alpha-quartz silica [P3_221, No. 154], Mg-N pair (MgSi–NO), charge 0, spin 1/2, about C1 symmetry, nucleus: O with 2 Si at 1.60 to 1.62 Å, 2.76 Å from the atom with the most spin
functional: HSE06
a_iso(¹⁷O): -9.29 MHz
oxygen-17 anisotropic hyperfine constant b, defined by A∥ = a + 2b: -2.35 MHz
¹⁷O NQCC: -5.65 MHz
nuclear quadrupole coupling asymmetry η: 0.09
Voronoi spin population of the atom: 0.013 electrons
atomic s spin population ρ_s (PAW sphere): 0.001 electrons